DFT results

| Compound | Space group | System | Functional | Remark | Enthalpy of formation [eV atom⁻¹] |
|---|---|---|---|---|---|
| Cu5Al3Pt4Ta2Ti2 | Fmm2 | - | GGA-PBEsol | - | -0.39 |
| BiBO3 | P2_1/c | - | r²SCAN+D3(BJ) | - | -2.01 |
| Y4La3CaC16 | I4mm | - | GGA-PBEsol | - | -0.14 |
| Zn2HgO3 | Fdd2 | - | SevenNet-0 (machine-learned potential) | - | -1.03 |
| V3SbRh12 | Im-3m | - | GGA-PBEsol | - | -0.36 |
| ReMo4S9Te | Cm | freestanding sheet, 1 layer | r²SCAN+D3(BJ) | - | -0.77 |
| Ti4Pd3Ni | Cm | - | MACE-MPA-0 (machine-learned potential) | doubtful | -0.48 |
| ordered Ni3Si0.5Ge0.5 | Fm-3m | - | RPA@r²SCAN | - | -0.30 |
| ordered AlP0.4Sb0.6 | I-4m2 | - | SevenNet-l3i5 (machine-learned potential) | - | -0.31 |
| RuPt5 | Amm2 | - | GGA-PBEsol | - | 0.09 |
| Mg3ZnGa4 | Immm | - | GGA-PBEsol | - | -0.07 |
| Bi2Se2Te | R3m | freestanding sheet, 1 layer | PET-OMat-S+D3(BJ) (machine-learned potential) | - | -0.27 |
| Zn4MgCdTe6 | Cm | - | SevenNet-l3i5+D3(BJ) (machine-learned potential) | - | -0.44 |
| ordered ZnTe0.75S0.25 | P-43m | - | optB88-vdW | - | -0.56 |
| Au3Na2KAsP | R3m | - | DFT-LDA | - | -0.41 |
| Ga6Y2As3N5 | Amm2 | - | PET-MAD-S 1.6 (machine-learned potential) | - | -0.59 |
| Rh2CoSeS3 | R-3m | - | GGA-PBEsol | - | -0.51 |
| InPdBa | P2_13 | - | r²SCAN | - | -0.67 |
| La2Ir5Ni5 | Pmmm | - | r²SCAN | - | -0.43 |
| Sn2Co2Ca | I4/mmm | - | r²SCAN | - | -0.11 |
| FePt4Pd4 | I4/mmm | - | MS1 | doubtful: it includes the strain energy of another functional's geometry | -0.14 |
| NiBa2N2 | I4/mmm | - | HSE | - | -0.53 |
| ZnCaPH | R-3m | - | DFT-LDA | doubtful: it includes the strain energy of another functional's geometry | -0.80 |
| V3Si5Ge | C2 | - | PET-OMat-S (machine-learned potential) | - | -0.41 |